First-principles data

formula; space group; system; functional; remark; result; observed
cubic LiI; -; (110) facet, film thickness 10.5 Å; LDA; -; ionization energy 5.9 eV; LiI (Fm-3m): ionisation energy 7.3 eV (photoemission threshold)
Mn2SeTe; R3m; (11-20) surface, 6.3 Å film; PBEsol; not the ground state; "average distance from each atom to its closest neighbor 2.506 Å; z_max − z_min of the slab's atomic positions 4.771 Å; minimum distance between any two atoms 2.432 Å"; -